DFT results

Co4N (Pm-3m) (+1% uniaxial strain along [001]) was studied in AM05+SOC, where its net magnetization equals 1.2 Bohr magnetons per atom.
Ni5CoFe (R3m) was studied in r²SCAN, where its net magnetization equals 1.1 Bohr magnetons per atom.
Mn4YLaSi4 (Cmmm) was studied in HSE06, where its net magnetization equals 1.6 Bohr magnetons per atom.
Within PBEsol, Sc4ZrTaCo6 (I4/mmm) is found to have a net magnetization of 0.2 Bohr magnetons per atom.